First-principles data

According to RPBE ΔSCF on r²SCAN+rVV10 geometries, an O atom (bonded to C, and to Pd of the surface) of intact adsorbed acetic acid on bare Pd(111) (coverage 0.95 per nm²) has an O 1s core-level binding energy relative to EF (calibrated against one experimental peak) of 531.73 eV.